First-principles data

Q: What does r²SCAN+rVV10 give for the reaction Si-H* + PCl3 → Si-Cl* + PHCl2 on Si0.5Ge0.5(100)(2×1) at 1 ML H coverage (one H on each dimer atom) (surface cell area 1.22 nm²) (remark: this method missed its lab check on barriers; one random arrangement of the alloy; the saddle covers only part of the step)?
A: The Ea from the adsorbed state is 1.28 eV and the apparent barrier (transition state vs. separated reactants) is 0.95 eV.

Task: estimate the r²SCAN+rVV10 result for the reaction Ru(tmm)(CO)3 → Ru(tmm)(CO)2* + CO (Ru(tmm)(CO)3 = tricarbonyl(trimethylenemethane)ruthenium) on methylated amorphous SiO2 with 2.8 Si-CH3/nm² and 1.4 OH/nm² (model of SiOCH) (surface cell area 1.45 nm²) (remark: this method missed its lab check on barriers; one patch of a glass that a learned potential made; the slab may have a lower form).
Answer: Ea from the adsorbed state 1.82 eV and apparent barrier (transition state vs. separated reactants) 1.20 eV

Task: estimate the HSE06-D3(BJ)//r²SCAN+rVV10 with a ωB97M-V cluster correction result for the reaction Si2H6(g) → Si2H5* + H* (dissociative adsorption; Si2H5 goes to the Ge atom and H to the Sn atom) at the two atoms of one dimer (bare Ge and bare Sn) on Ge(001)-(2×1):H surface, apart from the reacting sites (2.56 nm² supercell) (remark: r2SCAN+rVV10 missed its lab check on barriers; a lower path may exist).
Answer: activation barrier from the adsorbed state 1.27 eV, apparent activation energy (TS relative to the separated reactants) 0.71 eV, reverse barrier 2.23 eV and energetic span δE, max(Ej − Ei) with state j after state i 1.27 eV

Q: What does r²SCAN+rVV10 give for the reaction H2 → H* + H* on Ru(0001), with a full layer of H in fcc hollows (1.01 nm² cell) (remark: this method missed its lab check on barriers)?
A: The Ea from the adsorbed state is 0.73 eV and the apparent barrier (transition state vs. separated reactants) is 0.69 eV.

Q: What does r²SCAN+rVV10 give for the etch step (*O)(*Si)(*SiF)SiF + HF(g) → (*Si)(*SiF)SiF2···*OH (HF adding across the Si-O back bond; O inserted in one of its back bonds) on (2×1) Si(100) with one fluorine atom chemisorbed on each atom of the surface dimers (cell area 1.18 nm²) (remark: this method missed its lab check on barriers)?
A: The energy barrier from the adsorbed reactants to the transition state is 1.13 eV, the E(TS) − E(separated reactants) is 0.69 eV and the reverse barrier is 0.46 eV.

Task: estimate the r²SCAN+rVV10 result for the reaction C3H8(g) → CH(CH3)2* + H* (dissociative adsorption) at two neighbouring top atoms (bare C and bare C) on 4H-SiC(000-1) that is otherwise covered with H (0.98 nm² supercell) (remark: this method missed its lab check on barriers; a lower path may exist; a spin crossing wasn't calculated).
Answer: activation barrier from the adsorbed state 0.44 eV, apparent activation energy (TS relative to the separated reactants) 0.13 eV, reverse barrier 3.04 eV and energetic span δE, max(Ej − Ei) with state j after state i 0.44 eV

Task: estimate the rev-vdW-DF2//r²SCAN+rVV10 result for the reaction H2(g) + CH3* → H* + CH4(g) (exchange with a surface group; the molecule's H atom bonds to the surface group's C atom, and the rest of the molecule stays on the surface) at a surface Ga atom on otherwise H-covered GaN(0001) (H on three top atoms in four, a neighbouring Ga bears H, 1.05 nm² cell) (remark: not checked against measurements).
Answer: activation barrier from the adsorbed state 0.90 eV, apparent activation energy (TS relative to the separated reactants) 0.73 eV, Eb,rev referenced to the adsorbed products 1.13 eV and ΔE‡_overall, largest rise from any state to a subsequent one, desorption step included 0.90 eV

Task: estimate the HSE06-D3(BJ)//r²SCAN+rVV10 result for the reaction O-H* + SiH2(NEt2)2 → O-SiH2(NEt2)* + HNEt2 (first ligand exchange) on hydroxylated m-HfO2(-111) (2.3 terminal OH nm⁻², 2.3 bridging OH nm⁻²) (1.31 nm² supercell) (remark: r2SCAN+rVV10 missed its lab check on barriers; a barrierless path may exist; a higher saddle may lie on the way; a lower path may exist; the reference surface relaxed to a lower form).
Answer: activation barrier from the adsorbed state 0.22 eV, apparent activation energy (TS relative to the separated reactants) -1.30 eV and ΔE‡_overall, largest rise from any state to a subsequent one, desorption step included 1.12 eV

Task: estimate the r²SCAN+rVV10 result for the reaction RuCp2 → C10H9Ru* + H* (by C-H scission; RuCp2 = bis(cyclopentadienyl)ruthenium) on bare (111) face of copper (surface cell area 0.88 nm²) (remark: this method missed its lab check on barriers).
Answer: Ea from the adsorbed state 1.03 eV and apparent barrier (transition state vs. separated reactants) 0.22 eV

Task: estimate the HSE06-D3(BJ)//r²SCAN+rVV10 result for the reaction Mg(C5H5)2(g) + H* → MgC5H5* + C5H6(g) (exchange with a surface group; the molecule's C atom bonds to the surface group's H atom, and the rest of the molecule stays on the surface) at a surface N adatom on H-covered In0.25Ga0.75N(0001) surface with (2×2) periodicity and N adatoms (1.11 nm² supercell) (remark: not checked against measurements; one random arrangement of the alloy).
Answer: activation barrier from the adsorbed state 2.00 eV, apparent activation energy (TS relative to the separated reactants) 0.18 eV, reverse barrier (from the adsorbed state) 1.20 eV and ΔE‡_overall, largest rise from any state to a subsequent one, desorption step included 2.40 eV

Task: estimate the HSE06-D3(BJ)//r²SCAN+rVV10 result for the etch step (*N)3SiF + HF(g) + NH3(g) → (*N)2SiF2 + *NH + NH3(g) (HF breaking the Si-N back bond, with NH3 as the proton's relay) on Si3N4 (amorphous, surface NH2: 4.3 nm⁻², surface NH: 4.3 nm⁻²) (at the Si atom initially bonded to one F (1.60 Å) and three N (1.73, 1.76, 1.78 Å), 1.73 Å bond cleaved, 1.16 nm² surface cell) (remark: r2SCAN+rVV10 missed its lab check on barriers; a higher saddle may lie on the way; its edge-sharing tetrahedra may be unusually reactive; one patch of a glass that a learned potential made; one site of one small amorphous model; other bonds change too; the surface is metastable, as it has a lower form).
Answer: energy barrier from the adsorbed reactants to the transition state 1.36 eV, E(TS) − E(separated reactants) -0.12 eV, reverse activation barrier measured from an intermediate state 0.76 eV and ΔE_overall (maximum of later-state minus earlier-state energy, incl. desorption) 1.40 eV

Q: What does HSE06-D3(BJ)//r²SCAN+rVV10 give for the reaction O-H* + Mo(PhEt)2 → O-Mo(PhEt)(PhEt·H)* (Mo(PhEt)2 = bis(ethylbenzene)molybdenum) at a full inhibitor layer of ethanol (bound by EtOH + OH* → C2H5O* + H2O; 5.4 per nm²) on a-Al2O3 (7.2 OH/nm²) (surface cell area 1.11 nm²) (remark: not checked against measurements; a spectator ligand has slipped on or left its metal; crowded by its periodic images; from a constrained structure, not a true saddle; one patch of a glass that a learned potential made; the slab has a lower form)?
A: The Ea from the adsorbed state is 3.65 eV.

Task: estimate the r²SCAN+rVV10 result for the etch step *In + *PH + HCl(g) + H2O(g) → *In-Cl + *PH-H + H2O(g) (HCl splitting its H-Cl bond over In and PH, with H2O as the proton's relay) on InP(100)-(2×2), ending in P dimers with one H each (1.39 nm² supercell) (remark: not checked against measurements; a lower path may exist).
Answer: intrinsic activation energy (relative to the adsorbed reactant) 0.71 eV, energy of the transition state relative to the isolated reactants -0.22 eV and reverse barrier height referenced to the adsorbed products 1.01 eV

Q: What does ωB97M-V//r²SCAN+rVV10 give for the ligand transfer F* + Al(CH3)3 → CH3* + AlF(CH3)2, which hands CH3 to a top Hf atom (originally bonded to 6 F) on glassy HfF4 (1.39 nm² supercell) (remark: r2SCAN+rVV10 missed its lab check on barriers; a higher saddle may lie on the way; a lower path may exist; one site of one small amorphous model)?
A: The intrinsic activation energy (relative to the adsorbed reactant) is -0.01 eV, the energy of the transition state relative to the isolated reactants is -1.44 eV, the reverse barrier height referenced to the adsorbed products is 0.18 eV and the max_(i<j) (Ej − Ei) along the reaction path, including desorption is 1.81 eV.

Q: What does HSE06-D3(BJ)//r²SCAN+rVV10 give for the reaction Cl* + H* → HCl(g) (recombinative desorption) at the two atoms of one dimer (Ge-Cl and Ge-H) on otherwise clean Ge(001)-2×1, strained by +1.5% in its plane (2.64 nm² cell) (remark: r2SCAN+rVV10 missed its lab check on barriers)?
A: The activation energy is 1.61 eV, the Eb,rev referenced to the adsorbed products is 0.02 eV and the ΔE‡_overall, largest rise from any state to a subsequent one, desorption step included is 1.91 eV.

Q: What does rev-vdW-DF2//r²SCAN+rVV10 give for the reaction O-H* + O-ZnEt* → (O)2Zn* + C2H6 (later ligand exchange; following O-H* + ZnEt2 → O-ZnEt* + C2H6; the grafted Zn is bonded to two O of the surface) on a-InGaZnO4 with 6.9 OH/nm² (1.16 nm² supercell) (remark: r2SCAN+rVV10 missed its lab check on barriers; a higher saddle may lie on the way; may be largely strain; one patch of a glass that a learned potential made)?
A: The activation energy is 1.67 eV and the Eb,rev referenced to the adsorbed products is 0.85 eV.

Task: estimate the ωB97M-V//r²SCAN+rVV10 result for the ligand transfer F* + GeCl4 → Cl* + GeFCl3, which hands Cl to a top Zn atom (originally bonded to 4 F and 1 O) on fluorinated (10-10)-oriented wurtzite ZnO, fluorine areal density 11.9×10¹⁴ cm⁻² (1.34 nm² supercell) (remark: r2SCAN+rVV10 missed its lab check on barriers; the surface is metastable, as it has a lower form).
Answer: intrinsic activation energy (relative to the adsorbed reactant) 0.56 eV, energy of the transition state relative to the isolated reactants -0.01 eV, reverse barrier height referenced to the adsorbed products 0.93 eV and max_(i<j) (Ej − Ei) along the reaction path, including desorption 0.56 eV